Simulation summary

Compound & Space group & Functional & Computed bandgap energy [eV] \\
\hline
monoclinic Sn3Hf2S9Se & Cm & HSE06+D3(BJ) & 1.62 \\